Crystal & Symmetry & Theory & Calculated energy gap [eV] \\
\hline
Cs2Te5 & Cmcm, No. 63 & HSE & 0.9 \\
Sr4Al6O12Te & I-43m, No. 217 & HSE & 3.8 \\